Simulation summary

1. hydrogenated amorphous silicon nitride (SiN:H) with 20% H (modelled as Si44N62H26), reaction Si-N + HBr → Si-Br + H-N of one molecule with one Si-N bond, at one 1.74 Å bond picked as typical, with the attacked Si bonded to 4 N, and the leaving N to 3 Si at angles of 116° and 126° to the bond: r2SCAN on r2SCAN+rVV10 geometries (remark: the same calculation in r2SCAN+rVV10 missed its lab check on reaction energies; the glass is a bond-switching model; the molecule splits at another bond first) energy of reaction from the separated gas molecule and glass, negative when energetically favored 1.53 eV